## Mg₃Au₂In in Pmc2₁, no. 26, neutral magnesium monovacancy
DFT (r2SCAN) results
change of the net moment by a vacancy: 0.00 μB

## BaAuGa in P6₃/mmc, no. 194, neutral gallium monovacancy
DFT (r2SCAN) results
change of the net moment by a vacancy: 0.58 μB

## NaZrNi in Cmcm, no. 63, neutral nickel monovacancy
DFT (r2SCAN) results
change of the net moment by a vacancy: 0.14 μB

## InSn₂I₅ in I4/mcm, no. 140, neutral indium monovacancy
DFT (r2SCAN) results
change of the net moment by a vacancy: 0.00 μB